Calculated properties

When CaCuSn in Pnma is calculated with GGA-PBE, the net moment is 0.0 μB per atom.